First-principles data

## Ga3AlInIrNd [Fmmm]
PBEsol results
remark: not the ground state
average nearest-neighbor distance around Al (CN = 3): 2.568 angstrom